Computed values

Crystal, Space group, System, Method, Volume [Å³/atom]
In₅PAs₄, "Imm2, orthorhombic", under biaxial strain of +2.25% in the (100) plane, vdW-DF-cx, 29